Simulation summary

compound; symmetry; case; method; minimum vertical separation between the two lowest conduction bands near the CBM (HSE06, up to 5 eV) [eV]
BiIn4O16Sb3; P-1, triclinic; carriers: electrons; HSE06 hybrid DFT; 2.82
BiInMgO6Zn; Pna21, orthorhombic; -; HSE06 hybrid DFT; 1.63